Crystal & Case & Theory & Remark & Result \\
\hline
regular Si-O bond near the interface of SiO2 on the polar faces of GaN & 1.3 Å into the amorphous SiO2 from interface 1, the Ga face, (0001), of GaN against SiO2, total charge 0, reaction: Si-O + HF → Si-F + H-O & r²SCAN & one path at one site in one model; not checked against measurements & energy of the initial state relative to the neutral site alone and HF in the gas -0.77 eV; energy of the transition state relative to the neutral site alone and HF in the gas 1.20 eV; energy of the final state relative to the neutral site alone and HF in the gas -1.08 eV \\
wurtzite GaN & Sn$_{\mathrm{Ga}}$-Li$_{\mathrm{Ga}}$, charge 0, C1 symmetry, atom: the defect's Li, with 4 N as neighbours & r²SCAN & - & on-site force constant (stiffest axis, with all other atoms held) 6.33 eV/Å²; on-site force constant (middle axis, with all other atoms held) 5.86 eV/Å²; on-site force constant (softest axis, with all other atoms held) 3.40 eV/Å² \\